DFT results

According to ωB97X-D3(BJ), gaseous BF2Cl⁺ (doublet, cation of: chlorodifluoroborane) has a zero-point energy of 0.278 eV. At the ωB97X-D3(BJ) level, gaseous AlOCl⁺ (doublet, cation of: chlorooxoaluminium) shows a zero-point energy of 0.113 eV.